First-principles data

With GGA-PBEsol, we obtain for Ba2ZrRuO6 (Fm-3m) (at 1.5 GPa) (remark: doubtful: the average over energy may be far from the value at the Fermi level itself, and can even change the other way) a spin polarization near the Fermi level of -86.71 %.
Calculations on a free-standing 2D crystal of vanadium disulfide with revPBE yield a spin polarization near the Fermi level of -5.04 % and an average in-plane Young's modulus of the sheet of 80.17 N/m.
Calculations on Ba2SbVO6 (P4/mmm) (spins ferromagnetic) with LAK yield a spin polarization near the Fermi level of 80.72 % and a largest atomic spin magnetic moment of 1.546 Bohr magnetons.
Calculations on CaCo4O8 (R-3m, rhombohedral) (+2% [0001] uniaxial strain) with GGA-PBE (remark: doubtful: the average over energy may be far from the value at the Fermi level itself, and can even change the other way) yield a spin polarization near the Fermi level of -64.10 %.
Calculations on BaSrTiRuO6 (P4mm) (-2.25% biaxial strain in the (110) plane) with GGA-PBE (remark: doubtful) yield a spin polarization near the Fermi level of 9.82 % and a largest atomic spin magnetic moment of 0.274 Bohr magnetons.
With PW91, we obtain for CoAu2In3 (P3m1, trigonal) a spin polarization near the Fermi level of -31.92 % and a largest atomic spin magnetic moment of 1.513 Bohr magnetons.
With GGA-PBE, we obtain for Fe4GeSi3 (R3) (+3% biaxial strain in the (0001) plane, other dimensions held) a spin polarization near the Fermi level of -80.18 %, a largest atomic spin magnetic moment of 1.132 Bohr magnetons, an elastic strain energy of 26.39 meV per atom and a mean biaxial stress (tension positive) of 11.60 GPa.
Calculations on lacunar spinel Mo4AlS8 (F-43m, cubic) (4.5 GPa) with WC (remark: doubtful: the smearing may have much effect on the result) yield a spin polarization near the Fermi level of -7.43 % and a largest atomic spin magnetic moment of 0.100 Bohr magnetons.